First-principles data

When Be7P2Se4 [P63/mmc] is calculated with r2SCAN+rVV10, the formation energy per atom is -0.65 eV/atom.

We ran r2SCAN+rVV10 on HgScO<sub>2</sub> (mercury scandium oxide) [R-3m] and found that its formation energy per atom is -2.38 eV/atom.